rVV10 gives Nb3Sn2S5Se5 in P3m1 a bulk modulus of 41 GPa.

optB88-vdW predicts that GeIn2S5Sn in R3m has a D(E) averaged from about 0.2 eV below to about 0.2 eV above E_F of 0.220 states/eV per atom.

r2SCAN+D3(BJ) predicts that Hf2SSe5Sn in Cm has a lattice constant a of 6.539 Å, a lattice constant b of 11.26 Å, a lattice parameter c of 6.233 Å, a volumetric mass density of 6.535 g/cm³, a ⟨d_NN⟩ of 2.620 Å and a cell angle beta (conventional cell) of 90.43 deg.

r²SCAN predicts that Ba3In2O5Se in P4/mmm has a lattice constant a of 4.224 Å, a lattice parameter c of 11.70 Å, a volumetric mass density of 6.369 g/cm³ and a ⟨d_NN⟩ of 2.421 Å.

GGA-PBEsol predicts that CCa2Cl2N2 in C2/m has a static ε_r of 8.

rVV10 predicts that ordered SnCl1.5Br0.5 in Cmcm has a cell volume per atom of 34 Å³ per atom.

SevenNet-l3i5 (machine-learned potential) predicts that Ba2CrO6Ta in Fm-3m (remark: not the ground state) has a Γ-point frequency of the computational cell's topmost phonon branch of 763.1 1/cm.

r²SCAN predicts that Cd2Hg2Mg2S5Te in C2 (+3% axial strain along [010] at fixed cross-section) (remark: without LO-TO splitting) has a highest optical phonon frequency at Γ of 327 1/cm.

WC predicts that AlCu in P6/mmm (uniaxial strain ∥ [1-100]: +1.2%) has a D(E) averaged from about 0.2 eV below to about 0.2 eV above E_F of 0.308 states/eV per atom.

PET-OMAD-S (machine-learned potential) gives AgO2Sr in P4/mmm a cell volume per atom of 15 Å³ per atom.

WC gives CaO6P2Pd in R3 a m_e* of 0.63 m_e.

PET-OMat-S (machine-learned potential) gives Al2Cu4ScTi in P4/mmm a cell volume per atom of 14 Å³ per atom.

PBEsol0 predicts that AuRhF4 in Cmmm has a computed bandgap energy of 2.4 eV.

GGA-PBEsol gives Gd3Na2InS6 in C2/m a cell volume per atom of 24 Å³ per atom.

GGA-PBEsol predicts that AuPdPt10 in C2/m has a polycrystalline longitudinal sound velocity of 4.163 km/s, a polycrystalline transverse sound velocity of 1.776 km/s and a θ_D from elastic constants of 241.6 K.

SevenNet-0 (machine-learned potential) gives NiPPd in P-62m a cell volume per atom of 13 Å³ per atom.

RS-DDH gives Te in P3221 a computed bandgap energy of 1.3 eV. In experiments on Te (hexagonal, P3121), the band gap is 0.33 eV.

r2SCAN+rVV10+SOC gives BrClI4Rb2Zr in I4mm (remark: doubtful) a m_e* of 1.07 m_e.

EAM (force field) predicts that CoMo3 in Immm (uniaxial strain ∥ [001]: +1%) (remark: without LO-TO splitting) has a highest optical phonon frequency at Γ of 264 1/cm.

GGA-PBEsol predicts that K3SeTaTe3 in R3m (uniaxial strain ∥ [1-100]: +2.4%) has a cell volume per atom of 36 Å³ per atom.

LDA+SOC predicts that Pd2Si in P-62m has a computed bandgap energy of 0.0 eV. In the lab, it shows a band gap of 0 eV (a metal, no gap).

GGA-PBEsol gives BaGeNi in P4/nmm (at the lattice parameters of CaNiGe) a D(E) averaged from about 0.2 eV below to about 0.2 eV above E_F of 0.820 states/eV per atom, a directionally averaged bare plasma frequency of 4.111 eV, an intraband plasma energy for polarisation parallel to the basal plane of 4.677 eV, a ρ × λ (directional average) of 11.16 10⁻¹⁶ Ω m², a basal-plane ρλ of 8.771 10⁻¹⁶ Ω m² and a c-axis resistivity–mean free path product of 24.46 10⁻¹⁶ Ω m².

PET-OMat-S (machine-learned potential) predicts that AlCr in Cmcm has a ΔE_f of 0.1 eV atom⁻¹.

r²SCAN predicts that CdO6PtSn2 in Cmmm (P = 1.5 GPa) has a D(E) averaged from about 0.2 eV below to about 0.2 eV above E_F of 0.060 states/eV per atom.

mBEEF predicts that AsO8VY2 in I-4m2 has a ΔE_f of -3.0 eV atom⁻¹.

PBEsol+D3(BJ) predicts that ordered Ga0.2Al0.8N in I-4 (remark: doubtful) has a m_h* (harmonic average over directions) of 0.618 m_e.

r²SCAN predicts that Al4As7Ga3 in I-4m2 has a cell volume per atom of 23 Å³ per atom.

PET-OMAD-S (machine-learned potential) gives cubic cesium potassium antimonide a cell volume per atom of 39 Å³ per atom.

HSE predicts that AlBeGaTe4 in I-4 ((001) plane strained biaxially by +1.6%) has a lattice constant a of 5.947 Å, a lattice parameter c of 11.62 Å, a volumetric mass density of 4.977 g/cm³, a ⟨d_NN⟩ of 2.528 Å, a shortest Te nearest-neighbour distance of 2.482 Å and a largest Te–ligand distance in the first coordination shell of 2.649 Å.

PET-OMat-S+D3(BJ) (machine-learned potential) predicts that Cd4PbSe5 in Imm2 has a ΔE_f of -0.5 eV atom⁻¹.

r²SCAN predicts that CoNiZnZr in F-43m (uniaxial strain ∥ [111]: +1%) has a D(E) averaged from about 0.2 eV below to about 0.2 eV above E_F of 0.817 states/eV per atom, an average band velocity magnitude at E_F of 3.076 10⁵ m/s, a ΔE vs. the undeformed cell of 0.834 meV atom⁻¹ and a uniaxial stress σ (positive in tension) of 1.926 GPa.

GGA-PBEsol gives AlGeHf2Si in Imm2 a lowest optical phonon frequency at Γ (imaginary shown as negative) of 76.51 1/cm.